DFT results

| Compound | Space group | Functional | Volume [Å^3/atom] |
|---|---|---|---|
| Li6TiSi | No. 127 | r2SCAN | 19.5 |
| BaIn2BiSb | No. 11 | r2SCAN+rVV10 | 35.0 |
| SrMo2O5 | No. 47 | r2SCAN | 14.5 |
| Nb4Si | No. 11 | PBEsol | 16.8 |